Computed values

Compound	Space group	Method	Result
Ba6V2O11	Pm, monoclinic	HSE06	calculated bandgap 3.25 eV
Rb2LiRhBr6	Pnnm, orthorhombic	HSE06	calculated direct gap Eg^dir 2.95 eV
ThI2Cl2	C2/c, monoclinic	r2SCAN+rVV10	mean atomic volume 33.3 Å^3/atom
wolframite InTaO4	P2/c, monoclinic	an optimally tuned hybrid (PBE-based, with a spin-orbit correction)	calculated optimally tuned hybrid-functional separation between the lowest direct gap and the fundamental gap 0.18 eV
CaMgCo2O6	C2/c, monoclinic	r2SCAN	magnetic moment 0.00 μB/atom
Ta5W2Os2	C2/m, monoclinic	PBE	ΔHf -0.22 eV/atom
CoAlH6	R-3, rhombohedral	r2SCAN	ρ 2.79 g cm⁻³; energy relative to competing phases 201 meV per atom; cohesive energy per atom 2.72 eV/atom
TlPdCrF6	Pmmm	r2SCAN+U	ρ 5.70 g cm⁻³; energy relative to competing phases 73 meV per atom